Simulation summary

DSH run on pyroxene-type BiGaO3 (remark: doubtful: the k-points may have missed a band edge, or a crossing of bands) finished: calculated VBM–CBM gap = 3.77 eV
HISS run on calcium palladium gallium silicide (CaPdGa2Si) in C2 finished: calculated VBM–CBM gap = 0.00 eV
HSE12s+SOC run on zirconium palladium hydride (Zr2PdH2) in I4/mmm finished: calculated VBM–CBM gap = 0.00 eV
HSE06+D3(BJ) run on Ga8Te5S3 in Pm finished: calculated VBM–CBM gap = 1.28 eV
DFT-LDA run on ZrSnS3Se in Cm, freestanding sheet, number of layers: 2 (remark: doubtful: the gap is so narrow that the bands may be crossed or inverted) finished: calculated VBM–CBM gap = 0.07 eV
HISS run on manganese cobalt germanide (MnCoGe) in P6_3/mmc, (10-10) face, 3.5 Å slab finished: calculated VBM–CBM gap = 0.00 eV
HSE06 hybrid DFT run on Ti6In2N in Fm-3m, (111) surface, 9.5 Å film finished: calculated VBM–CBM gap = 0.00 eV
HSE06 hybrid DFT run on Ti4AuC2Sb in P-6m2, (11-20) face, 4.7 Å slab finished: calculated VBM–CBM gap = 0.00 eV